Calculations on a (111)-oriented L12 Pt3Zr surface (6.9 Å film) with r2SCAN+D3(BJ) yield an electron work function of 5.01 eV.

With HSE, we obtain for a (10-10) thin film of Al3NiTi2 (about 9 Å thick (on the ordered crystal's own axes)) an electronic density of states near the Fermi level (within about 0.2 eV) of 0.341 states/eV per atom, a spin polarisation near the Fermi level of -28.89 % and a highest spin moment of any atom of 1.181 Bohr magnetons.

With GGA-PBEsol, we obtain for the point defect Os_Ru in RuTa2 [P-3m1] (1 in 12) an electronic density of states near the Fermi level (within about 0.4 eV) of 0.510 states/eV per atom.

Calculations on a (10-10)-oriented CuPbY surface [P63mc] (11.8 Å film) with PET-OMAD-S (machine-learned potential) yield a γ_surf of 1.36 J/m².

Calculations on AgPdV2 [C2/m] with HSE yield a calculated Eg of 0.00 eV.

With r²SCAN, we obtain for Si substituting for Al (site 1 of 3) in Mg5Al9 [R-3m] (1 in 36) a substitution energy of 0.36 eV.

Calculations on a (001)-oriented Co2InY surface [Pmma] (7.1 Å film) with r²SCAN (remark: doubtful) yield a γ_surf of 0.85 J/m².

Calculations on GaRhRuZr [F-43m] with PET-OMat-S (machine-learned potential) yield a bulk modulus K of 184 GPa.

With revTPSS, we obtain for Pb6Se5Te [C2/m] a calculated smallest valence-to-conduction band gap at the same k-point of 0.476 eV.

Calculations on the neutral point defect Mo_Ta (site 3 of 3) in Mo3Ta5 [P4/mmm] (32-atom cell, Mo-rich) with MACE-MPA-0 (machine-learned potential) yield an E_f of -0.22 eV.

Calculations on the neutral point defect In_Zr (8-fold site) in In3Zr5 [P63/mcm] (32-atom cell, Zr-rich) with r²SCAN yield an E_f of 1.53 eV.

Calculations on a neutral Mg-on-Zn antisite in MgPd2Zn [I4/mmm] (32-atom cell, from the pure elements) with GGA-PBEsol yield an E_f of -0.14 eV.

Calculations on FeNi2 [P-62m] with PBEsol+DMFT yield a maximum PM-phase persistent d-shell moment of 2.377 Bohr magnetons and a maximum equal-time d-shell moment of 2.662 Bohr magnetons.

Calculations on Ag4AlAu [Cmmm] with GGA-PBEsol yield an electronic density of states near the Fermi level (within about 0.4 eV) of 0.293 states/eV per atom.

Calculations on the neutral point defect Vac_Ca in Ca2Pt4Sn3Zn [P-4m2] (30-atom cell, from the pure elements) with HSE (remark: doubtful: it includes the strain energy of another functional's geometry) yield an E_f of 3.13 eV.

With PBEsol+D3(BJ), we obtain for BiO6SbSr2 [R3] a calculated Eg of 2.77 eV.